When double perovskite Ca2FeOsO6 (at a temperature of 600 K) is calculated with r2SCAN+U, the phonon thermal conductivity along the a axis is 2.9 W/m-K, the κ_lat (b axis) is 2.8 W/m-K and the lattice thermal conductivity along the c axis is 3.1 W/m-K.